Formula & System & Functional & Remark & E$_{kin}$,⊥(HfF$_4$) at t = 20.04 fs [eV] & E$_{kin}$,⊥(HfF$_4$) at t = 38.04 fs [eV] & E$_{kin}$,⊥(HfF$_4$) at t = 65.04 fs [eV] & E$_{kin}$,⊥(HfF$_4$) at t = 100.95 fs [eV] & E$_{kin}$,⊥(HfF$_4$) at t = 150.57 fs [eV] & E$_{kin}$,⊥(HfF$_4$) at t = 220.09 fs [eV] \\
\hline
amorphous HfO$_2$ with fluorine, reconstructed & recoil ejection of HfF4 from the surface, kick along the outward normal to the group HfF4 as a whole with ligands that it shared with its neighbours, which has 2 Hf-O and 3 F-Hf bonds to the surface and whose Hf lies 1.90 Å below the highest atom, 1.19 nm² cell at 0 K, one trajectory after a recoil of 11.81 eV & r2SCAN molecular dynamics & may be off, as the trajectory didn't conserve energy well; a learned potential made the glass & 9.04 & 6.27 & 3.71 & 1.83 & 0.95 & 0.52 \\